scalar-relativistic r2SCAN gives the Cd + Re system (two neutral atoms in free space) (lowest electronic state found, unrestricted calculation) a number of spin-up minus spin-down electrons with the atoms 1.1 Å apart of 3, a number of spin-up minus spin-down electrons with the atoms 1.2 Å apart of 3, a number of spin-up minus spin-down electrons with the atoms 1.3 Å apart of 3, a number of spin-up minus spin-down electrons with the atoms 1.4 Å apart of 3, a number of spin-up minus spin-down electrons with the atoms 1.5 Å apart of 3 and a number of spin-up minus spin-down electrons with the atoms 1.6 Å apart of 3.
scalar-relativistic ωB97M-V predicts that the P + Br system (two neutral atoms in free space) (lowest electronic state found, unrestricted calculation) (remark: unlike r2SCAN's) has a number of spin-up minus spin-down electrons with the atoms 0.3 Å apart of 2 and a number of spin-up minus spin-down electrons with the atoms 0.6 Å apart of 2.
scalar-relativistic r2SCAN predicts that the Ne + Co system (two neutral atoms in free space) (lowest electronic state found, unrestricted calculation) has a number of spin-up minus spin-down electrons with the atoms 0.15 Å apart of 1, a number of spin-up minus spin-down electrons with the atoms 0.2 Å apart of 1, a number of spin-up minus spin-down electrons with the atoms 0.25 Å apart of 1, a number of spin-up minus spin-down electrons with the atoms 0.3 Å apart of 1, a number of spin-up minus spin-down electrons with the atoms 0.35 Å apart of 1 and a number of spin-up minus spin-down electrons with the atoms 0.4 Å apart of 1.
scalar-relativistic r2SCAN gives the Be + Co system (two neutral atoms in free space) (lowest electronic state found, unrestricted calculation) (remark: spin-contaminated, so the true ground state's may differ) a number of spin-up minus spin-down electrons with the atoms 1.5 Å apart of 1 and a number of spin-up minus spin-down electrons with the atoms 1.6 Å apart of 1.
scalar-relativistic PBE0 gives the Ca + Hf system (two neutral atoms in free space) (lowest electronic state found, unrestricted calculation) (remark: unlike r2SCAN's) a number of spin-up minus spin-down electrons with the atoms 1.1 Å apart of 4 and a number of spin-up minus spin-down electrons with the atoms 2 Å apart of 0.00.
scalar-relativistic PBE0 predicts that the Be + V system (two neutral atoms in free space) (lowest electronic state found, unrestricted calculation) (remark: unlike r2SCAN's) has a number of spin-up minus spin-down electrons with the atoms 1.3 Å apart of 1.
scalar-relativistic LDA gives the Ar + V system (two neutral atoms in free space) (lowest electronic state found, unrestricted calculation) (remark: unlike r2SCAN's) a number of spin-up minus spin-down electrons with the atoms 0.25 Å apart of 1, a number of spin-up minus spin-down electrons with the atoms 0.4 Å apart of 1, a number of spin-up minus spin-down electrons with the atoms 0.8 Å apart of 1, a number of spin-up minus spin-down electrons with the atoms 1.1 Å apart of 3, a number of spin-up minus spin-down electrons with the atoms 1.3 Å apart of 3 and a number of spin-up minus spin-down electrons with the atoms 1.4 Å apart of 3.
scalar-relativistic Hartree-Fock gives the Al + Os system (two neutral atoms in free space) (lowest electronic state found, unrestricted calculation) (remark: unlike r2SCAN's) a number of spin-up minus spin-down electrons with the atoms 1.3 Å apart of 3, a number of spin-up minus spin-down electrons with the atoms 1.4 Å apart of 3 and a number of spin-up minus spin-down electrons with the atoms 1.5 Å apart of 3.